Calculated properties

Compound & Symmetry & System & Theory & Remark & Result \\
\hline
tetragonal intermetallic CoNi2Ga3 & No. 123 & - & OFR2 & - & DOS within ~0.2 eV of EF 0.517 states/eV per atom \\
MnB4 & Pnnm & - & rVV10 & - & DOS within ~0.2 eV of EF 0.170 states/eV per atom; spin polarisation in the vicinity of the Fermi level -20.35 %; maximum local spin moment 0.563 Bohr magnetons \\
rhombohedral intermetallic Hf2W3Mn & No. 166 & on the lattice of Hf2Cr3Mn & AM05 & - & DOS within ~0.2 eV of EF 0.621 states/eV per atom \\
La2ZnAl3 & R-3m & on the lattice of Sc2ZnAl3 & r²SCAN & - & DOS within ~0.2 eV of EF 0.368 states/eV per atom \\
orthorhombic intermetallic Au3Ag & No. 25 & - & r²SCAN & - & DOS within ~0.2 eV of EF 0.298 states/eV per atom; average band velocity magnitude at EF 11.88 10⁵ m/s; polarization-averaged intraband plasma energy 8.423 eV; ρ0λ averaged over transport directions 9.289 10⁻¹⁶ Ω m² \\
SrAgO2 & P4/mmm & - & AM05 & - & DOS within ~0.2 eV of EF 0.160 states/eV per atom; average band velocity magnitude at EF 8.067 10⁵ m/s; polarization-averaged intraband plasma energy 4.437 eV; Drude ħω_p (ab-plane component) 5.411 eV; unscreened plasma frequency along c 0.704 eV; ρ0λ averaged over transport directions 21.47 10⁻¹⁶ Ω m² \\
tetragonal intermetallic VCrNi8 & No. 83 & - & HSE & - & DOS within ~0.2 eV of EF 0.566 states/eV per atom \\
NiLi3 & P4/mmm & - & WC & - & DOS within ~0.2 eV of EF 0.608 states/eV per atom; average band velocity magnitude at EF 4.691 10⁵ m/s \\
monoclinic silver gold selenide (AgAuSe2) & No. 12 & on the lattice of AgAuS2 & r²SCAN & - & DOS within ~0.2 eV of EF 0.126 states/eV per atom \\
In4N2PSb & Cm & - & LDA & - & DOS within ~0.2 eV of EF 0.201 states/eV per atom \\
orthorhombic intermetallic Sr2GaSn & No. 38 & - & r2SCAN+D3(BJ) & - & DOS within ~0.2 eV of EF 0.348 states/eV per atom; average band velocity magnitude at EF 3.917 10⁵ m/s \\
WMoGe2Si2 & Amm2 & - & HSEsol & - & DOS within ~0.2 eV of EF 0.060 states/eV per atom \\
hexagonal titanium gold telluride (Ti6AuTe2) & No. 189 & - & r²SCAN & doubtful: the average over energy may be far from the value at the Fermi level itself, and can even change the other way & DOS within ~0.2 eV of EF 0.627 states/eV per atom \\
trigonal intermetallic TaW5 & No. 164 & - & SG4 & - & DOS within ~0.2 eV of EF 0.347 states/eV per atom \\
AlPt5P & P4/mmm & - & HSE & - & DOS within ~0.2 eV of EF 0.096 states/eV per atom \\
orthorhombic ordered Sn0.25Si0.75 & No. 51 & -3% uniaxial strain along [001], other dimensions held & rSCAN & - & DOS within ~0.2 eV of EF 0.097 states/eV per atom \\